[DFT-PBEsol] ZnSnPSb in Cc (remark: without LO-TO splitting): top zone-centre optical mode = 331 cm⁻¹
[DFT (r2SCAN)] orthorhombic ordered W0.25Mo0.75C in Pmn2_1, #31, neutral carbon monovacancy (V(C)) (next to 4 Mo and 2 W), 32 atoms/cell: average outward relaxation of the first-neighbor shell around the defect = 0.016 Å, largest displacement of a host atom = 0.032 Å
[PET-OMat-S (machine-learned potential)] Zr4GeC2As in P-6m2: ΔHf = -0.94 eV atom⁻¹
[DFT (LDA)] Zr3RuO, thin (110)-oriented layer, thickness ≈ 9 Å, indices referred to the ordered cell, Ti substituted for the outermost Zr: density of states within about 0.2 eV of the Fermi energy = 0.806 states/eV per atom
[rVV10] monoclinic NbCr2Se6 in C2/m, #12, two-dimensional (2D) nanosheet, layer number N = 1: work function φ = 5.55 eV
[WC] tetragonal Sc2HfGa in P4/mmm, #123, (110) surface plane, 9.0 Å thick film (remark: doubtful: it includes the strain energy of another functional's geometry): γ_surf = 1.42 J/m²
[DFT-PBEsol] VTa4NbC6 in P3m1, Mn substituting for V, 1 in 4: density of states within about 0.4 eV of the Fermi energy = 0.371 states/eV per atom, spin polarisation in the vicinity of the Fermi level = 6.05 %, M_tot per cell = 2.475 μ_B, maximum local spin moment = 1.919 μ_B
[DFT-PBEsol] monoclinic Ni3Ge2 in P2/c, #13, gallium-on-germanium substitution (Ga(Ge)) (6-fold site), substituted fraction x = 1/12: energy of substitution = -0.23 eV